{"formula": "amorphous InGaZnO4 with 6.9 OH per nm²", "case": "surface In atom (bonded to 4 O, and to 2 F of the adsorbate; 1.3 Å below the adsorbate-free surface's top heavy atom) beside reacted MoF6 (turned into F6MoO (with O from the slab, on In and Zn)), coverage 0.86 per nm²", "xc": "r2SCAN ΔSCF on r2SCAN+rVV10 geometries", "remark": "its lab check passed, but had no case like this; one small patch, and a learned potential made the glass; the surface is metastable, as it has a lower form; other products may be lower", "core-level In 3d5/2 binding-energy shift (relative to the substrate's own line) [eV]": 0.91, "initial-state part of the In 3d5/2 shift (relative to the substrate's own line) [eV]": 0.57, "final-state (screening) part of the In 3d5/2 shift (relative to the substrate's own line) [eV]": 0.34}